Simulation summary

crystal; space group; method; result
Li3VO4; P-43n; DFT-r2SCAN; ΔE_f -2.4 eV/atom
MgGa2O7B2; C2, #5; DFT-HSE06; calculated E_g 5.7 eV
Pd2CuNaO6; Cmmm, #65; DFT-r2SCAN; "largest atom-resolved magnetic moment 0.19 μ_B; magnetization 0.10 T; absolute value of the spin polarization at E_F 5 %; energy of the lowest non-ferromagnetic order relative to the ferromagnetic state 27 meV per magnetic atom"
InLiCs2F6; Fm-3m, #225; DFT-HSE06; volume per atom 17 Å³/atom